ωB97X-D3(BJ) run on gaseous GeCl3(NHMe)⁺, doublet, cation of: trichloro(methylamino)germane finished: Ge–Cl distance (center to ligand) = 2.080 Å, r(Ge-N) = 1.953 Å, Cl-Ge-Cl bond angle (min.) = 114 °, widest Cl–Ge–Cl angle = 116 °, smallest angle between Ge–Cl and Ge–N bonds at the same Ge atom = 102 °, largest Cl–Ge–N bond angle = 103 °
PBE0-D3(BJ) run on gaseous GeCl3Br finished: Ge-Cl bond length (central atom to ligand) = 2.116 Å, Ge-Br bond length (central atom to ligand) = 2.264 Å, IAO charge on the central Ge = 0.96 e, QTAIM charge on the central Ge = 1.89 e